| Compound | Symmetry | System | Functional | Remark | Electron affinity [eV] |
|---|---|---|---|---|---|
| GeAsSe | Pnna | sheet, 2 layers | PBEsol+D3(BJ) | - | 3.66 |
| InTe | - | 2D slab | HSE06@PBE | - | 3.46 |
| As3NSi3 | P63/m | (0001) facet, thickness t = 5.7 Å | r2SCAN | - | 4.35 |
| PbSeSnTe | R3m | (11-20) facet, thickness t = 6.7 Å | HSE06@PBE | - | 3.88 |
| CuPt-ordered In0.5Ga0.5Sb | R3m | (11-20) facet, thickness t = 9.1 Å | PBE+D3 | - | 3.96 |
| AlGaNP | R3m | (11-20) facet, thickness t = 5.3 Å | PBE | - | 4.61 |
| GaAlN2 | P3m1 | (11-20) surface, 6.3 Å film | PBE0@PBE | - | 2.86 |
| Mo2Te6W | - | 2D slab | PBEsol | - | 3.72 |
| Al2NP | P3m1 | (11-20) facet, thickness t = 7.0 Å | revPBE+D3(BJ) | - | 3.76 |
| beta-Ge3N4 | P63/m | (0001) facet, thickness t = 7.8 Å | HSE06@PBE | - | 4.92 |
| WSSe | R3m | sheet, 2 layers | SCAN | doubtful | 4.67 |
| Cl3Y | C2/m | 2D slab, 2-layer slab | HSE06@PBE | - | 2.85 |
| ordered Cd0.75Zn0.25Te | Cm | (010) facet, thickness t = 6.8 Å | PBEsol | - | 3.54 |
| Ge3Si | P63mc | (10-10) surface, 6.8 Å film, hydrogen-capped | WC | - | 3.35 |
| F2Sn | P41212 | (001) facet, thickness t = 10.6 Å | HSE03 | - | 2.09 |
| HfSe6Sn2 | C2/m | 2D slab, 2-layer slab | optB88-vdW | - | 5.80 |